First-principles data

PBE force theorem, Monte Carlo run on YCo5 in Imma, #74, transition: Curie finished: Curie temperature by the force theorem = 1004 K; vs measured: YCo5 (CaCu5 type, P6/mmm): Curie temperature 995 K
PBE force theorem, Monte Carlo run on MnCo3N in Pm-3m, transition: Curie finished: Curie temperature by the force theorem = 959 K
PBE force theorem, Monte Carlo run on ZnMn2Se4 in Fd-3m, #227, transition: Curie finished: Curie temperature by the force theorem = 241 K
PBE force theorem, Monte Carlo run on Co2TaGa in Fm-3m, #225, transition: Curie finished: Curie temperature by the force theorem = 357 K